Calculated properties

GaAlNAs (Cm) (Cm-ordered, unlike-pair fraction 56%) was studied in AM05, where its density of states within about 0.4 eV of the Fermi level equals 0.137 states/eV per atom.